DFT results

rutile GeO2 (P42/mnm), Ni on Ge's site, charge -1, spin 1/2, about D2h symmetry, nucleus: Ge with 6 O at 1.81 to 1.92 Å, 3.43 Å from the atom with the most spin, mean of 4 alike | HSE06 | quadrupole coupling eQVzz/h of ⁷³Ge 30.9 MHz | field-gradient asymmetry η 0.59 | net spin on the atom (in its Voronoi cell) 0.002 electrons | net s spin on the atom (in its PAW sphere) 0.001 electrons | net p spin on the atom (in its PAW sphere) 0.001 electrons | net d spin on the atom (in its PAW sphere) 0.001 electrons